Simulation summary

Ge4Te3Se (R-3m) / r2SCAN+rVV10 (remark: doubtful: it includes the strain energy of another functional's geometry) / energy of formation -0.07 eV/atom
Sr5Se4Te (I4/m) / r2SCAN+D3(BJ) / energy of formation -2.32 eV/atom
Mg4Pb4Te3SSe4 (P1) / r²SCAN / energy of formation -0.90 eV/atom
AlCr₂ (P3̄m1, no. 164) / HSE (remark: doubtful: it includes the strain energy of another functional's geometry) / energy of formation 0.53 eV/atom; vs observed: AlCr2 (C11, I4/mmm): formation enthalpy = -32.7 kJ/mol
Ta2W2Se7Te (Pm) / DFT-LDA (remark: doubtful: it includes the strain energy of another functional's geometry) / energy of formation -0.58 eV/atom
Mg3Zn3B2N6 (I4mm) / MACE-MPA-0 (machine-learned potential) / energy of formation -0.44 eV/atom
CuKTe (P6₃/mmc, no. 194) / PET-OMat-S+D3(BJ) (machine-learned potential) / energy of formation -0.53 eV/atom
ordered In₀.₇₅Al₀.₂₅As (P3m1, no. 156) / optPBE-vdW (remark: doubtful: it includes the strain energy of another functional's geometry) / energy of formation -0.26 eV/atom
NiCaCN (P4/nmm, no. 129) / r2SCAN+rVV10 / energy of formation -0.64 eV/atom
Bi₂In₃Sr₂ (C2/m, no. 12) / HSE (remark: doubtful: it includes the strain energy of another functional's geometry) / energy of formation -0.46 eV/atom
HgAg₂GeSSe₃ (Cm, no. 8) / r²SCAN / energy of formation -0.26 eV/atom
ordered Ge₀.₇₅Si₀.₂₅ (I4̄2d, no. 122) / HSE / energy of formation 0.01 eV/atom
PbI2 (P3m1) / PET-OMat-S (machine-learned potential) (remark: doubtful: it includes the strain energy of another functional's geometry) / energy of formation -0.79 eV/atom; vs observed: PbI2 (P-3m1): formation enthalpy = -175.39 kJ/mol (single crystal, 298.15 K)
AlRhY₄ (F4̄3m, no. 216) / MS0 (remark: doubtful: it includes the strain energy of another functional's geometry) / energy of formation -0.54 eV/atom
CoIrTi₆ (I4/mmm, no. 139) / r²SCAN / energy of formation -0.38 eV/atom
La₂LiO₃H (Immm, no. 71) / HSE / energy of formation -2.65 eV/atom